Calculated properties

Task: estimate the DFT (r2SCAN) result for Zn solute at the Σ7(321)[-111] STGB of fcc Cu (substitutional at the most compressed Cu site, one solute per 0.96 nm²) (remark: this method missed its lab check).
Answer: dopant or impurity segregation energy, bulk Cu substitutional site as zero (negative if trapped) -0.04 eV

Q: What does RPBE give for Ru at the Cu/TiN coincidence phase boundary with (111) planes facing each other and N-terminated TiN (Γ = 1/0.66 atoms/nm², 4:3 interface supercell, twisted by 30°, TiN lattice strained -2.4% and -2.4%) (remark: not checked against measurements; an idealized interface, with no sites tried inside the TiN; the two sides sheared, so it depends on the coverage)?
A: The solute segregation energy to the lowest-energy site from a substitutional site in bulk Cu (negative if bound) is -0.35 eV.

Q: What does DFT (r2SCAN) give for W at the coincidence interface of Cu(111) with β-Si3N4(0001) (one solute atom per 0.50 nm², matched at 9:1 surface cells, rotated by 0°, Si3N4 strained by -0.3% and -0.3%) (remark: not checked against measurements; an idealized interface, with no sites tried inside the Si3N4)?
A: The solute segregation energy to the lowest-energy site from a substitutional site in bulk Cu (negative if bound) is -0.59 eV.

Q: What does DFT (r2SCAN) give for S at the Cu(111)/N-terminated wurtzite AlN(000-1) coincidence interface (most open Cu site, solute density 1/0.72 nm⁻², coincidence cell 13:9, twist 13.9°, ε(AlN) = -2.2%, -2.2%) (remark: not checked against measurements; an idealized interface, with no sites tried inside the AlN)?
A: The dopant or impurity segregation energy, bulk Cu substitutional site as zero (negative if trapped) is -0.47 eV.